CoPtNiAl3 (P4/mmm), Au substituting for Pt, 1 in 8 by r²SCAN+rVV10 → substitution energy 1.47 eV
Na5HCl4 (I4/mmm), neutral Na vacancy (V_Na) (next to 2 Cl and 4 H), 30-atom cell, from the pure elements by GGA-PBEsol → E_form 3.02 eV
chromium palladium arsenide CrPdAs (Pnma), (010) surface, 7.5 Å film by r²SCAN → D(E) averaged from about 0.2 eV below to about 0.2 eV above E_F 0.519 states/eV per atom, spin polarization around the Fermi energy 17.66 %, largest atomic spin magnetic moment 3.603 Bohr magnetons
MoZrSeTe3 (P3m1), Sb-on-Te substitution (Sb_Te) (site 3 of 3), 1 in 12 by HSE → D(E) averaged from about 0.4 eV below to about 0.4 eV above E_F 0.287 states/eV per atom